Calculated properties

formula & symmetry & method & shear modulus [GPa] & Young's modulus [GPa] \\
\hline
InTe3 & Cmcm & r²SCAN+rVV10 & 15 & 39 \\
rhombohedral BiScTe$_2$ (bismuth scandium telluride) & R$\bar{3}$m, #166 & r²SCAN+rVV10 & 12 & 33 \\
distorted perovskite CaHfS$_3$ & - & r²SCAN & 45 & 113 \\
Rb2CoCl5 & P4/mmm & r²SCAN+U & 8 & 20 \\
nevskite (BiSe) & P-3m1 & r²SCAN+rVV10 & 19 & 48 \\
rhombohedral CoTe$_6$O$_{13}$ & R$\bar{3}$, #148 & r²SCAN+U & 32 & 79 \\
orthorhombic Mg$_3$Ga$_2$Si$_2$ (magnesium gallium silicide) & Immm, #71 & r²SCAN & 19 & 53 \\
rhombohedral Mg$_5$Ta$_3$N$_8$ (magnesium tantalum nitride) & R$\bar{3}$m, #166 & r²SCAN & 157 & 378 \\
orthorhombic NiRh$_2$ intermetallic & Immm, #71 & r²SCAN & 114 & 295 \\
orthorhombic MgGa$_2$SnN$_4$ (magnesium gallium tin nitride) & Pmn2$_1$, #31 & r²SCAN & 85 & 217 \\
orthorhombic Sr$_2$Al$_6$O$_{11}$ (strontium aluminum oxide) & Pnnm, #58 & r²SCAN+rVV10 & 71 & 180 \\
AgPS & Pnma & r²SCAN+rVV10 & 16 & 45 \\
orthorhombic Cs$_2$P$_2$S$_6$ & Immm, #71 & r²SCAN & 5 & 13 \\
orthorhombic Ba$_3$AgCd$_2$In intermetallic & Cmcm, #63 & r²SCAN & 12 & 31 \\
monoclinic Li$_4$NiSi$_2$O$_7$ & Cc, #9 & r²SCAN+U & 43 & 111 \\
trigonal ZnGeTeO$_6$ & P312, #149 & r²SCAN & 67 & 175 \\
tetragonal Cu$_8$In intermetallic & I4/mmm, #139 & r²SCAN & 47 & 126 \\
trigonal Cu$_2$Al$_3$ intermetallic & P$\bar{3}$m1, #164 & r²SCAN & 65 & 165 \\
tetragonal Zn$_2$GeSe$_4$ & I$\bar{4}$2m, #121 & r²SCAN+rVV10 & 24 & 62 \\
triclinic MgV$_5$O$_{10}$ (magnesium vanadium oxide) & P1, #1 & r²SCAN+U & 76 & 195 \\
V3Te & Pm-3n & r²SCAN & 107 & 270 \\
orthorhombic ZnAlON & Pmc2$_1$, #26 & r²SCAN+rVV10 & 79 & 205 \\
monoclinic KCuMg$_3$V$_3$O$_{12}$ & C2/c, #15 & r²SCAN+U & 46.1 & 121 \\
orthorhombic TaW$_5$ intermetallic & Cmmm, #65 & r²SCAN & 142 & 367 \\
orthorhombic AuV$_2$S$_4$ (gold vanadium sulfide) & Imm2, #44 & r²SCAN & 30 & 76 \\
orthorhombic CuGeAsS & Pca2$_1$, #29 & r²SCAN & 39 & 101 \\
monoclinic LaTaN$_3$ (lanthanum tantalum nitride) & C2/m, #12 & r²SCAN & 62 & 162 \\
tetragonal KSrBi$_2$O$_6$ (potassium strontium bismuth oxide) & I$\bar{4}$2m, #121 & r²SCAN & 64 & 163 \\
tetragonal ordered GaSb$_{0.5}$P$_{0.5}$ & I$\bar{4}$2d, #122 & r²SCAN+rVV10 & 45 & 112 \\
cubic La$_3$Co$_4$Si$_4$ (lanthanum cobalt silicide) & I$\bar{4}$3m, #217 & r²SCAN & 65 & 161 \\
monoclinic Al$_2$Si$_2$O$_7$ & C2/m, #12 & r²SCAN & 76 & 201 \\
orthorhombic ScRu$_2$B$_3$ (scandium ruthenium boride) & Cmcm, #63 & r²SCAN & 156 & 390 \\